When a substitutional bismuth impurity at the germanium site in Si₃C₂Ge (P3m1) (1 in 4) is calculated with GFN1-xTB (tight binding) (remark: doubtful), the density of states within about 0.4 eV of the Fermi energy is 0.189 states/eV per atom.